Simulation summary

At the rev-vdW-DF2 level, P on the C site (P_C) (site 3 of 4) in monoclinic ordered SnSi₁.₅Ge₀.₅C₂ (Cm) (1 in 12) shows a density of states N(E) averaged over approximately EF ± 0.4 eV of 0.135 states/eV per atom. At the WC level, a neutral N vacancy (site 2 of 2) in beta-Si3N4 (P63/m) (28-atom cell, Si-rich) (remark: doubtful: it includes the strain energy of another functional's geometry) shows an E_f of 3.68 eV.